We ran LAK on Vac_{Si}^0 in Ge3Si2C3 in Fmm2, orthorhombic (pure-element reservoirs, 64-atom supercell) (remark: doubtful: it includes the strain energy of another functional's geometry) and found that its formation energy E_f is 2.40 eV.
We ran r²SCAN on InCs2Br2Cl3 in Fmm2, orthorhombic and found that its V/N is 38.7 Å^3/atom.
We ran PBEsol on a neutral Mg vacancy in MgIn2SnO6 in R3 (40-atom cell, from the pure elements) and found that its formation energy E_f is 9.37 eV.
When SnNi2Y5 in Fmmm, orthorhombic is calculated with TM, the DOS within ~0.4 eV of E_F is 1.081 states/eV per atom.
When W substituting for Hf (14-fold site) in Hf6BGe2 in P31m (1 in 18) is calculated with r²SCAN, the DOS within ~0.4 eV of E_F is 0.418 states/eV per atom.
We ran BEEF-vdW on FrOsF6 in R-3 and found that its largest local magnetic moment (spin contribution) is 2.214 μ_B.
When B_{Ga}^0 (site 1 of 3) in GaBAs2 in P3m1, trigonal (pure-element reservoirs, 48-atom supercell) is calculated with r²SCAN, the formation energy E_f is 0.59 eV.
We ran r²SCAN on F_{i}^0 in Cd4Mg2S3Se3 in P2/m, monoclinic (pure-element reservoirs, 24-atom supercell) and found that its formation energy E_f is -1.74 eV.
We ran r2SCAN+rVV10 on V substituting for Mn in MnI4 in P-1 (1 in 6) (remark: doubtful: the moment doesn't fit the electron count, so bands are partly filled on this k-mesh) and found that its net spin magnetisation per cell is 16.25 μ_B and its largest local magnetic moment (spin contribution) is 3.795 μ_B.
We ran rVV10 on ordered W0.4Mo0.6S2 in Cm, monoclinic and found that its V/N is 18.5 Å^3/atom.
When a neutral Zr vacancy (site 2 of 5) in Mg3HfZr12 in P4/mmm (32-atom cell) is calculated with HISS, the DOS within ~0.4 eV of E_F is 0.853 states/eV per atom.
When Gd2NCl3 in Pbcn, orthorhombic is calculated with mBEEF, the largest local magnetic moment (spin contribution) is 6.835 μ_B.